## 4H-SiC, defect pair of a P atom occupying a C lattice site and a Mg atom occupying a Si lattice site, 4H polytype, charge +1, spin 1, on the quasi-cubic site of C and the quasi-cubic site of Si, about Cs symmetry, nucleus: Si with 4 C at 1.85 to 1.88 Å, 1.85 Å from the atom with the most spin, mean of 2 alike, the higher in isotropic coupling's size of 2 such
PBEsol on HSE06 geometries results
Voronoi atomic spin population ρ: 0.008 electrons

## C (Fd$\bar{3}$m), Ge–vacancy pair, charge 0, spin 1, about D3d symmetry, nucleus: C with 4 C at 1.53 to 1.55 Å, 2.44 Å from the atom with the most spin, mean of 12 alike
r2SCAN on HSE06 geometries results
remark: in a test radical the isotropic part was over 25% off the all-electron value
isotropic HFCC for ¹³C: 5.27 MHz
dipolar ¹³C hyperfine coupling constant T (A∥ = a$_{iso}$ + 2T): 1.37 MHz

## baddeleyite-type HfO$_{2}$, defect pair of a H interstitial defect and a Ta atom occupying a Hf lattice site, charge -1, C1 symmetry, local vibrational mode: the 3rd highest of 3
DFT (r2SCAN) results
KE(defect H)/KE(mode): 0.86
squared amplitude of the normalized mass-weighted eigenvector on an O atom close to the defect: 0.10

## the reaction Al(CH3)2Cl* → Al(CH3)Cl* + CH3* on Al-terminated γ-TiAl(110) precovered with 8.8 Cl per nm², 1.37 nm² cell
optB88-vdW//rev-vdW-DF2 results
remark: the same calculation in rev-vdW-DF2 missed its lab check on clean surfaces' barriers; the surface itself rearranges; the layer rearranges into a lower form than its reference; an adsorbed state may be short-lived; the layer has a lower arrangement that the search missed; the barrier may be far too high, as the path may not begin at the reactant's lowest pose; the saddle has no imaginary mode on a rigid slab; counts from the reactant's rearranged layer; the top may be too high, as its layer is in a higher form than the reactant's; the search may have missed a lower arrangement of the layer; may include a further rebuilding of the surface; the layer is metastable; the saddle is mainly another motion than the bond's breaking
forward activation barrier from the adsorbed reactant: 2.13 eV